Y6Zn5Ge (Cmmm) was studied in r²SCAN, where its free-carrier plasma energy without interband screening equals 2.75 eV, its lowest principal unscreened plasma frequency equals 2.33 eV, its lowest plasmon energy equals 13.19 eV, its solar absorptance at zero transmittance equals 46 %, its visible transmittance T_vis at a film thickness of 10 nm equals 22 % and its width of the hyperbolic frequency range equals 0.00 eV.
C14H16N2O2S4 (P21/c) was studied in r²SCAN+rVV10, where its energy above the convex hull equals 204 meV atom⁻¹, its cohesive energy equals 4.66 eV/atom and its ρ equals 1.60 g cm⁻³.